Compound	Space group	System	Theory	Result
ZnGeCl<sub>6</sub>	-	sheet	PBEsol	mean nearest-neighbour distance 2.325 Å; thickness between the outermost atoms 2.694 Å; a-axis length 6.058 Å; average Zn-site bond length (6 nearest neighbors) 2.437 Å
trigonal Pt<sub>3</sub>TeSe<sub>5</sub>	P3m1, trigonal	+2.4% biaxial (0001) strain at constant perpendicular cell length	r²SCAN+D3(BJ)	mean nearest-neighbour distance 2.570 Å; shortest bond length from Pt to its first coordination sphere 2.554 Å; longest Pt–X distance (X = first-shell neighbor) 2.639 Å
tetragonal Sr<sub>3</sub>Hf<sub>2</sub>RuO<sub>9</sub> (strontium hafnium ruthenium oxide)	P4/mmm, tetragonal	keeping the Sr<sub>3</sub>Ti<sub>2</sub>RuO<sub>9</sub> lattice	r2SCAN	mean nearest-neighbour distance 2.103 Å; average Hf-site bond length (6 nearest neighbors) 1.968 Å
tetragonal BaPbZr<sub>2</sub>O<sub>6</sub> (barium lead zirconium oxide)	I4mm, tetragonal	+1% uniaxial deformation along [100], cell otherwise fixed	PBEsol	mean nearest-neighbour distance 2.189 Å; shortest bond length from Ba to its first coordination sphere 2.873 Å; longest Ba–X distance (X = first-shell neighbor) 3.079 Å
monoclinic Cd<sub>4</sub>P<sub>6</sub>ICl	C2, monoclinic	+1.6% biaxial (010) strain at constant perpendicular cell length	r2SCAN	mean nearest-neighbour distance 2.448 Å; shortest bond length from P to its first coordination sphere 2.195 Å; longest P–X distance (X = first-shell neighbor) 2.209 Å
tetragonal Sc<sub>3</sub>GaN<sub>4</sub> (scandium gallium nitride)	P4/mmm, tetragonal	keeping the Sc<sub>3</sub>InN<sub>4</sub> lattice	PBEsol	mean nearest-neighbour distance 2.223 Å; average Ga-site bond length (6 nearest neighbors) 2.243 Å
TiMoSi2	Pmn21	+1.5% shear strain between [001] and [100]	PBEsol	mean nearest-neighbour distance 2.496 Å; shortest bond length from Ti to its first coordination sphere 2.536 Å; longest Ti–X distance (X = first-shell neighbor) 2.661 Å
tetragonal Ta-V-Co compound TaVCo<sub>2</sub>	P4/mmm, tetragonal	keeping the TaVRu<sub>2</sub> lattice	PBEsol	mean nearest-neighbour distance 2.577 Å; average Co-site bond length (13 nearest neighbors) 2.755 Å
hexagonal WMo<sub>3</sub>Se<sub>8</sub> (tungsten molybdenum selenide)	P-6m2, hexagonal	+1% uniaxial deformation along [1-100], cell otherwise fixed	PBE+D3(BJ)	mean nearest-neighbour distance 2.530 Å; shortest bond length from W to its first coordination sphere 2.535 Å; longest W–X distance (X = first-shell neighbor) 2.541 Å
W4SeTe7	P3m1	+2% biaxial strain in the (0001) plane, other dimensions held	rev-vdW-DF2	mean nearest-neighbour distance 2.721 Å; shortest bond length from Te to its first coordination sphere 2.744 Å; longest Te–X distance (X = first-shell neighbor) 2.752 Å
cubic SnAs (tin arsenide)	Fm-3m, cubic	keeping the SnP lattice	PBEsol	mean nearest-neighbour distance 2.757 Å; average As-site bond length (6 nearest neighbors) 2.757 Å
trigonal Sn<sub>2</sub>SiGe<sub>3</sub>	P3m1, trigonal	+1.5% biaxial (0001) strain at constant perpendicular cell length	r2SCAN	mean nearest-neighbour distance 2.562 Å; shortest bond length from Sn to its first coordination sphere 2.607 Å; longest Sn–X distance (X = first-shell neighbor) 2.685 Å